Computed values

wurtzite GaN (space group P63mc), As on N's site next to a vacancy of Ga, charge -2, spin 1/2, about Cs symmetry, nucleus: Ga with 3 N at 1.95 to 1.97 Å and 1 As at 2.36 Å, 2.36 Å from the atom with the most spin, mean of 2 alike
functional: PBEsol on HSE06 geometries
remark: the isotropic part lacks core polarization
isotropic hyperfine parameter a(⁶⁹Ga): 101 MHz
dipolar hyperfine coupling T(⁶⁹Ga) (A∥ = A_iso + 2T): 11.0 MHz

β-gallium oxide, substitutional Cr impurity at the Ga site (Cr_Ga), charge +2, spin 1/2, on the Ga site with 4 O at a mean 1.84 Å, about Cs symmetry, nucleus: Ga with 6 O at 1.91 to 2.14 Å, 3.4 Å from the atom with the most spin, mean of 2 alike
functional: DFT-HSE06
remark: the isotropic part lacks core polarization
isotropic hyperfine parameter a(⁶⁹Ga): 8.89 MHz
dipolar hyperfine coupling T(⁶⁹Ga) (A∥ = A_iso + 2T): 0.45 MHz